[r²SCAN+rVV10] tetragonal P42/nmc HfO₂ with Sc substituting 6.25% of the cation sites and H substituting 3.12% of the anion sites, zero pressure, one Hf₃₀Sc₂O₆₂H₂ SQS: effective CN of H = 2.1, mean interatomic distance from H to its bonded neighbors = 2.041 Å
[r²SCAN+rVV10] monoclinic HfO₂ of space group P21/c doped with Y at a 3.12% cation-site fraction and H at a 1.56% anion-site fraction, zero pressure, one Hf₃₁YO₆₃H SQS: effective CN of H = 2.9, mean interatomic distance from H to its bonded neighbors = 2.115 Å